Computed values

Task: estimate the r2SCAN result for tetragonal Ni$_{4}$HfSc$_{3}$ (I4/mmm).
Answer: ε″ (interband, 0.5 eV) 17, ε″ (interband, 0.75 eV) 13, ε″ (interband, 1 eV) 16, ε″ (interband, 1.25 eV) 9.6, ε″ (interband, 1.5 eV) 6.8 and ε″ (interband, 2 eV) 7.5

Q: What does r2SCAN give for orthorhombic CaSrSi$_{2}$ (Amm2)?
A: The nearest-neighbour spacing d(Si–Si) is 2.46 Å, the closest Ca–Si contact distance is 3.15 Å and the closest Sr–Si contact distance is 3.19 Å.

Q: What does r2SCAN give for tetragonal Al₃PdCe?
A: The average volume per atom is 19.9 Å^3/atom.

Task: estimate the r2SCAN result for YSc2Ni4Si4 (Immm).
Answer: Bader volume averaged over Y sites 14.4 Å^3, Bader volume averaged over Sc sites 10.1 Å^3, Bader volume averaged over Ni sites 14.1 Å^3 and Bader volume averaged over Si sites 17.4 Å^3